Calculated properties

PET-MAD-S 1.6 (machine-learned potential) run on Rb4Al3GaSi2Ge2 [Imm2] finished: ΔEf = -0.15 eV/atom
r²SCAN run on AgAuAl2S4 [I-4] finished: ΔEf = -0.83 eV/atom
SevenNet-l3i5 (machine-learned potential) run on NiLuZn [No. 189] finished: ΔEf = -0.35 eV/atom
HSE run on TaNi6Sn [No. 123] finished: ΔEf = -0.24 eV/atom
MACE-MPA-0 (machine-learned potential) run on CsKAgSb [No. 11] finished: ΔEf = -0.40 eV/atom
HSE run on ordered PbS0.5Se0.25Te0.25 [No. 160] (remark: doubtful: it includes the strain energy of another functional's geometry) finished: ΔEf = -0.53 eV/atom
r²SCAN run on Ba2NiSi3 [No. 25] finished: ΔEf = -0.48 eV/atom
HSE run on Mg2HgZn3Te6 [No. 156] finished: ΔEf = -0.69 eV/atom
revTPSS run on Ti3MoRu2 [Cmmm] (remark: doubtful: it includes the strain energy of another functional's geometry) finished: ΔEf = -0.52 eV/atom
RPA@r2SCAN run on NaHSe [No. 160] (remark: doubtful: it includes the strain energy of another functional's geometry) finished: ΔEf = -0.73 eV/atom; vs lab value: NaHSe (phase not stated): formation enthalpy -27.8 kcal/mol (298 K)
r2SCAN+SOC run on Sc2HfZrTi4Sb4 [Amm2] finished: ΔEf = -0.73 eV/atom
GGA-PBEsol run on Hf2GeAs3 [P-4m2] finished: ΔEf = -0.78 eV/atom
PBEsol+D3(BJ) run on ordered In0.5Ga0.5P0.5Sb0.5 [No. 9] (remark: doubtful: it includes the strain energy of another functional's geometry) finished: ΔEf = -0.12 eV/atom
DFT-LDA run on Sc2LiCuO4 [No. 166], 1 + 1 superlattice (remark: doubtful: it includes the strain energy of another functional's geometry) finished: ΔEf = -2.97 eV/atom
r²SCAN run on Cs2BaMgI2Br4 [I4/mmm] finished: ΔEf = -2.06 eV/atom
HSE run on CaPdGa2Si [No. 107] finished: ΔEf = -0.66 eV/atom
LAK run on La2CuGeAl6 [P4mm] finished: ΔEf = -0.45 eV/atom
DFT-LDA run on LaZrAu2Ge2 [No. 164] (remark: doubtful: it includes the strain energy of another functional's geometry) finished: ΔEf = -0.74 eV/atom
rVV10 run on Ag2CdSiSe2Te2 [No. 42] (remark: doubtful: it includes the strain energy of another functional's geometry) finished: ΔEf = -0.17 eV/atom
MS-B86bl run on ScPt2 [No. 139] finished: ΔEf = -0.86 eV/atom
optPBE-vdW run on Ta6Cd3Ag [Amm2] finished: ΔEf = 0.18 eV/atom
HSE run on AgCu2Sn2 [No. 187] finished: ΔEf = 0.20 eV/atom
PBEsol+D3(BJ) run on CsMg4P2As [No. 123] finished: ΔEf = -0.65 eV/atom
rVV10 run on MgGe2I6 [No. 12] finished: ΔEf = -0.95 eV/atom